Simulation summary

| crystal | symmetry | theory | result |
|---|---|---|---|
| tetragonal SmRuGe | P4/nmm | r2SCAN | ρλ along the worst axis 17.7 ×10⁻¹⁶ Ω m² |
| Ca3Pt3Tl2Pb | Amm2 | r2SCAN | ρλ along the worst axis 24.0 ×10⁻¹⁶ Ω m² |
| hexagonal Zr6MnSb2 | P-62m | r2SCAN | ρλ along the worst axis 92.5 ×10⁻¹⁶ Ω m² |
| monoclinic Ba2AlSn2 | C2/m | r2SCAN | ρλ along the worst axis 175 ×10⁻¹⁶ Ω m² |
| La2ScAgO | P4/mmm | r2SCAN | ρλ along the worst axis 22.0 ×10⁻¹⁶ Ω m²; transport spin polarization Pt -7 % |
| tetragonal Y2Pd2Bi | P4/mbm | r2SCAN | ρλ along the worst axis 22.0 ×10⁻¹⁶ Ω m² |
| trigonal VMoP2 | P-3m1 | r2SCAN | ρλ along the worst axis 18.3 ×10⁻¹⁶ Ω m² |
| LaPdAs | P-6m2 | r2SCAN | ρλ along the worst axis 53.5 ×10⁻¹⁶ Ω m² |